{"compound": "Cl on O's site in amorphous InGaZnO4 (cooled at 270 K/ps)", "system": "mean over sites", "method": "HSE06", "remark": "a learned potential made the glass; not checked against measurements; some of its traps are shallow in r2SCAN, and may ionise in a larger cell", "transition level below conduction band (+1/-1) [eV]": -0.40}
{"compound": "oxygen vacancy in amorphous indium–gallium oxide (In:Ga atomic ratio 1:1)", "system": "180-atom supercell, sample 5", "method": "HISS", "remark": "a learned potential made the glass; not checked against measurements", "transition level below conduction band (+2/0, between each charge's most stable site) [eV]": 0.18}
{"compound": "oxygen vacancy in amorphous In–Ga–Zn–O (In:Ga:Zn = 5:1:6)", "system": "162-atom supercell, sample 6", "method": "HSE06 (relaxed in HSE06)", "remark": "a learned potential made the glass; not checked against measurements; the RPA puts such levels lower in energy", "transition level below conduction band (+2/0, between each charge's most stable site) [eV]": -0.20}
{"compound": "single F-for-O substitution in amorphous-phase Ga2O3", "system": "averaged over sites", "method": "HSE06", "remark": "a learned potential made the glass; not checked against measurements", "transition level below conduction band (+1/-1) [eV]": 0.03}
{"compound": "interstitial O in amorphous In-Ga-O with an In/Ga atomic ratio of 3/1", "system": "site hosting a peroxide anion at net defect charge 0, cation–O distances 2.07 Å (Ga), 2.25 and 2.61 Å (both In) for one atom, 2.05 and 2.19 Å (both In) for the other", "method": "HSE06", "remark": "a learned potential made the glass; not checked against measurements, and a related check on crystals missed; the RPA puts such levels lower in energy; one site in one model", "transition level below conduction band (0/-2) [eV]": 0.50}
{"compound": "O_i in a-In2O3", "system": "at a site where it rests at charge 0 as a peroxide ion, with O bonded to In at 2.20 Å, In at 2.49 Å, In at 2.58 Å, In at 2.65 Å, and O bonded to In at 2.21 Å, In at 2.27 Å, In at 2.31 Å", "method": "DD-PBE0", "remark": "a learned potential made the glass; not checked against measurements, and a related check on crystals missed; one site in one model", "transition level below conduction band (0/-2) [eV]": 0.31, "transition level above valence band (0/-2) [eV]": 2.22}
{"compound": "nitrogen substituting for oxygen in amorphous indium zinc oxide with In:Zn = 5:1", "system": "4-fold O site, pre-defect In–O distances 2.08/2.13/2.17/2.27 Å", "method": "r²SCAN", "remark": "a learned potential made the glass; not checked against measurements, and a related check on crystals missed; a single hole may be bound too weakly; one site in one model", "transition level below conduction band (+1/0) [eV]": 0.39, "transition level below conduction band (0/-1) [eV]": 0.40, "transition level above valence band (+1/0) [eV]": 0.36, "transition level above valence band (0/-1) [eV]": 0.35}
{"compound": "interstitial O in amorphous In-Zn oxide (In:Zn = 1:3)", "system": "at a site where it rests at charge 0 as a peroxide ion, with O bonded to Zn at 1.94 Å, Zn at 2.09 Å, In at 2.42 Å, and O bonded to Zn at 2.01 Å, In at 2.16 Å, Zn at 2.50 Å", "method": "HISS", "remark": "a learned potential made the glass; not checked against measurements, and a related check on crystals missed; one site in one model", "transition level below conduction band (0/-2) [eV]": 0.78, "transition level above valence band (0/-2) [eV]": 2.08}
{"compound": "interstitial H in amorphous In-Ga-Zn oxide (In:Ga:Zn = 1:3:2)", "system": "mean over sites", "method": "HISS", "remark": "a learned potential made the glass; not checked against measurements; some of its traps are shallow in r2SCAN, and may ionise in a larger cell", "transition level below conduction band (+1/-1) [eV]": -0.11, "transition level below conduction band (+1/-1, after any downhill hop at each charge) [eV]": -0.12}
{"compound": "interstitial O in amorphous In-Ga-Zn oxide (In:Ga:Zn = 3:2:1)", "system": "at a site where it rests at charge 0 as a peroxide ion, with O bonded to In at 2.12 Å, In at 2.18 Å, and O bonded to In at 2.19 Å, In at 2.25 Å", "method": "HISS", "remark": "a learned potential made the glass; not checked against measurements, and a related check on crystals missed; one site in one model", "transition level below conduction band (0/-2) [eV]": 1.04, "transition level above valence band (0/-2) [eV]": 2.28}
{"compound": "oxygen vacancy in amorphous indium–gallium oxide (In:Ga atomic ratio 2:1)", "system": "averaged over sites", "method": "HSE06 (relaxed in HSE06)", "remark": "a learned potential made the glass; not checked against measurements; the RPA puts such levels lower in energy; leaves out sites that trap nothing, so probably too deep for the whole film; some of its traps are shallow in r2SCAN, and may ionise in a larger cell", "transition level below conduction band (+2/0) [eV]": -0.41, "transition level below conduction band (+2/0, after any downhill hop at each charge) [eV]": -0.56, "transition level below conduction band (+2/0, with both charges kept at one site) [eV]": -0.22}
{"compound": "hydrogen interstitial (H_i) in a-In-Ga-Zn-O with In:Ga:Zn = 5:1:3", "system": "168-atom supercell, sample 4", "method": "HSE06", "remark": "a learned potential made the glass; not checked against measurements; the RPA puts such levels lower in energy", "transition level below conduction band (+1/-1, between each charge's most stable site, counting only the hydride at -1) [eV]": -1.17, "transition level below conduction band (+1/-1, between each charge's most stable site) [eV]": -0.88}
{"compound": "one N atom replacing one O atom in amorphous In-Ga-Zn oxide (In:Ga:Zn atomic ratio 2:3:1)", "system": "on a fourfold-coordinated O site with Ga (1.95, 2.12 Å) and In (2.13, 2.30 Å) neighbors in the defect-free host", "method": "DD-PBE0", "remark": "a learned potential made the glass; not checked against measurements, and a related check on crystals missed; one site in one model", "transition level below conduction band (+1/-1) [eV]": 1.43, "transition level above valence band (+1/-1) [eV]": 2.09}
{"compound": "fluorine substituting for oxygen in amorphous indium zinc oxide with In:Zn = 2:1", "system": "on a fourfold-coordinated O site with Zn (1.89, 1.98 Å) and In (2.15, 2.18 Å) neighbors in the defect-free host", "method": "HSE06", "remark": "a learned potential made the glass; not checked against measurements; one site in one model", "transition level below conduction band (+1/-1) [eV]": -1.16}
{"compound": "one N atom replacing one O atom in amorphous In-Ga-Zn oxide (In:Ga:Zn atomic ratio 3:1:1)", "system": "3-fold O site, pre-defect distances 1.85/1.95 Å to Ga and 2.16 Å to In", "method": "HISS", "remark": "a learned potential made the glass; not checked against measurements, and a related check on crystals missed; one site in one model", "transition level below conduction band (+1/-1) [eV]": 0.24, "transition level above valence band (+1/-1) [eV]": 2.66}
{"compound": "interstitial O in amorphous In-Ga-O with an In/Ga atomic ratio of 1/2", "system": "site where the 0 charge state forms a peroxide anion, each O coordinated to two Ga, at 1.90 and 2.05 Å for one O and 1.97 and 2.01 Å for the other", "method": "HSE06 (relaxed in HSE06)", "remark": "a learned potential made the glass; not checked against measurements, and a related check on crystals missed; one site in one model; includes a lasting rearrangement of the glass", "transition level below conduction band (0/-1) [eV]": 0.92, "transition level above valence band (0/-2) [eV]": 1.69, "transition level above valence band (0/-1) [eV]": 2.17}